Within r²SCAN, Mn2Ir4AlSb (P4/mmm) is found to have a magnetization M of 0.0 Bohr magnetons per atom. rock-salt lanthanum antimonide (#225) was studied in r²SCAN, where its shear modulus μ equals 33 GPa and its E equals 83 GPa. Within GGA-PBE, Be7SiN6 (#6) is found to have a volumetric mass density of 2.84 g/cc, a decomposition energy ΔEd (compound minus competing phases) of 46 meV atom⁻¹ and an atomization energy per atom of 5.50 eV atom⁻¹. Within r²SCAN, Na3Y3C2Cl4 (#164) is found to have a shear modulus μ of 36 GPa and an E of 89 GPa. La2SiO4Se (P2/c) was studied in GGA-PBE, where its volume per atom equals 17 A^3/atom. Within vdW-DF-cx, Na2PtSe2 (#36) is found to have a magnetization M of 0.0 Bohr magnetons per atom. Within PBEsol+DMFT at 600 K with a fixed double counting, MgMn2Ni3Si3 (#62) (double counting: fixed, kelvin: 600) is found to have a percentage of magnetic-ion-derived states at the poorer edge of the DMFT gap Eg, reported as 0 if Eg is zero or set by a wide band of 0.0 %. Rb2LiWCl6 (#225) was studied in r²SCAN+rVV10, where its volume per atom equals 25 A^3/atom.